DFT results

[r2SCAN with HSE06 band edges] ordered Mg0.5Hg0.25Zn0.25S [I-42m, #121], V(Zn) center (remark: further charges may be stable): number of unpaired electrons in the +2 charge state = 0.00, number of unpaired electrons in the 0 charge state = 0.00, number of unpaired electrons in the -1 charge state = 1, number of unpaired electrons in the -2 charge state = 0.00
[r2SCAN+rVV10 with HSE06 band edges] black P, H(i) center, in the growth that favours it most: E_f(q = +1, EF = E_VBM) = 1.45 eV, E_f(q = 0, EF = E_VBM) = 1.72 eV, E_f(q = -1, EF = E_VBM) = 2.15 eV
[r2SCAN meta-GGA] Ba3Ga4Si2 [C2/m, #12], (20-1) slab, Ba-terminated, with Ga beneath and, on the other side, Ga-terminated, with Si beneath: average surface energy = 0.86 J/m2, average tensile surface stress (τ11 + τ22)/2 = 0.6 N/m
[r2SCAN+rVV10] BiInS2 [C2/m, #12], (001) slab, S-terminated, with In beneath: work function Φ = 6.59 eV